Computed values

Within DFT-r2SCAN, Sc₅Ni₂Sb (space group I4/mcm) is found to have an electrons per atom (filled shells, Sb 5p) of 4.1 and a band centre from the Fermi level (filled shells, Sb 5p) of -3.43 eV.

Ni₁₃Al₂ (space group P1̄) was studied in DFT-r2SCAN, where its plasma frequency equals 4.66 eV, its rms Fermi velocity equals 3.03 ×10⁵ m/s, its resistivity times mean free path equals 10.0 ×10⁻¹⁶ Ω m², its lowest plasma frequency equals 4.47 eV, its highest plasma frequency equals 4.85 eV and its resistivity times mean free path along best axis equals 8.88 ×10⁻¹⁶ Ω m².

Within DFT-r2SCAN, TaW₂MnB₄ (space group Pmm2) is found to have a states at Fermi level with spin-orbit coupling of 0.29 per eV per atom and a cohesive energy with spin-orbit coupling of 6.85 eV/atom.

Ti₆CrBi₂ (space group P6̄2m) was studied in DFT-r2SCAN, where its quadrupole coupling size (Bi) equals 185 MHz and its highest NQR line (Bi) equals 30.7 MHz.